DFT results

compound & system & method & remark & ΔE_rem (minimum over sites found, any ligands supplied by the surface) [eV] \\
\hline
mixed H/I-terminated Si(110), made from the one-H-per-top-Si-atom surface by replacing 0.8 H per nm² with I & removal of one surface atom as SiI(g), 1.25 nm² cell & r²SCAN+rVV10 & not checked against measurements; an upper bound & 5.72 \\
Ge(111), with one Cl on each top Ge atom, after adsorbing 6.4 Cl per nm² & removal of one surface atom as GeCl3(g), 1.25 nm² cell & rev-vdW-DF2//r²SCAN+rVV10 & not checked against measurements; a rebuilt layer, which a real surface needn't reach; an upper bound & 2.02 \\
initially bare α-Al2O3(1-102), after adsorbing 6.6 HF per nm² & removal of one surface atom as AlF3(g), 1.22 nm² cell & rev-vdW-DF2//r²SCAN+rVV10 & not checked against measurements; an upper bound & 4.53 \\
rearranged bare C54-TiSi2(001) carrying 15.3 adsorbed Br per nm² & removal of one surface atom as Ti(g), 1.57 nm² cell & r²SCAN+rVV10 & not checked against measurements; a lower structure may exist; a rebuilt layer, which a real surface needn't reach; an upper bound; r2SCAN+rVV10's magnetism here may be an artefact & 6.94 \\
diamond(111), with one H on each top C atom, after replacing 13.7 H per nm² by F & removal of one surface atom as CF4(g), 0.88 nm² cell & r²SCAN+rVV10 & not checked against measurements; an upper bound & 7.68 \\
4H polytype SiC(11-20), adsorbed F coverage 18.6 nm⁻² on the initially clean surface & removal of one surface atom as CF4(g), 1.07 nm² cell & HSE06//r²SCAN+rVV10 & not checked against measurements; a rebuilt layer, which a real surface needn't reach; an upper bound & 5.84 \\
initially bare ZrN(100), after adsorbing 4.8 O per nm² & removal of one surface atom as ZrO2(g), 0.84 nm² cell & r²SCAN+rVV10 & not checked against measurements; a rebuilt layer, which a real surface needn't reach; an upper bound & 10.94 \\